Computed values

Ti2SSe3 (Pmm2) by r2SCAN+rVV10 => formation energy -1.2 eV atom⁻¹
InAl₃PSb₃ (R3m, #160) by PET-OMAD-S (machine-learned potential) => formation energy -0.2 eV atom⁻¹
CuAgAl₂S₂Te₂ (C2, #5), P1 ordering, 50% unlike pairs by DFT (PBEsol) => formation energy -0.5 eV atom⁻¹
CrSiO₃ (Pmma, #51) by rev-vdW-DF2 (remark: not the ground state) => formation energy -2.3 eV atom⁻¹
Rh₃Zn₂ (R3̄m, #166) by optPBE-vdW => formation energy -0.1 eV atom⁻¹
Sc₃RuCo₂Ga₃ (P6̄2m, #189) by DFT (PBEsol) => formation energy -0.5 eV atom⁻¹
GaAl₄N₂P₃ (I4̄m2, #119) by LAK (remark: doubtful: it includes the strain energy of another functional's geometry) => formation energy -0.8 eV atom⁻¹
CuZn₂GaTe₄ (I4̄2m, #121) by rSCAN (remark: doubtful: it includes the strain energy of another functional's geometry) => formation energy -0.4 eV atom⁻¹
MnIrCoSn (F4̄3m, #216) by RPA@PBEsol (remark: doubtful: it includes the strain energy of another functional's geometry) => formation energy -0.3 eV atom⁻¹
RbK₂Tl₃I₆ (C2/m, #12) by DFT (r2SCAN) => formation energy -1.3 eV atom⁻¹
Sc₂In₃BN₆ (P3m1, #156) by SevenNet-l3i5 (machine-learned potential) => formation energy -0.1 eV atom⁻¹
Lu₂NBi (P4/nmm, #129) by SOGGA11 => formation energy -1.3 eV atom⁻¹
CuHg₂GaSe₃S (Cm, #8), Cm ordering, 50% unlike pairs by DFT (r2SCAN) => formation energy -0.4 eV atom⁻¹
TiRu₂Ni (P4/mmm, #123) by WC (remark: doubtful: it includes the strain energy of another functional's geometry) => formation energy -0.3 eV atom⁻¹
Fe₅WSi₄ (P4/mmm, #123) by BLYP => formation energy -0.1 eV atom⁻¹
LiAg₂PS₄ (I4̄2m, #121) by PET-OMat-S (machine-learned potential) => formation energy -0.4 eV atom⁻¹
WMo₂Co (R3̄m, #166) by DFT (r2SCAN) => formation energy 0.4 eV atom⁻¹
NbAu₇ (Fm3̄m, #225) by SCAN+rVV10 => formation energy 0.1 eV atom⁻¹
HfNbS₃Te (P3m1, #156) by DFT (r2SCAN) (remark: doubtful: it includes the strain energy of another functional's geometry) => formation energy -1.2 eV atom⁻¹
BaMgNi5P2 (P4/mmm) by DFT (PBEsol) => formation energy -0.6 eV atom⁻¹
C₅FeTe₅ (C2/c, #15) by DFT (LDA) (remark: doubtful: it includes the strain energy of another functional's geometry) => formation energy 1.5 eV atom⁻¹
Hf2S3Se (Pm) by PET-OMAD-S (machine-learned potential) (remark: doubtful: it includes the strain energy of another functional's geometry) => formation energy -1.5 eV atom⁻¹
MgZn₆Se₅Te₂ (R3m, #160) by DFT (PBEsol) => formation energy -0.6 eV atom⁻¹
C12H32N2O9 (C2) by optB88-vdW => formation energy -0.5 eV atom⁻¹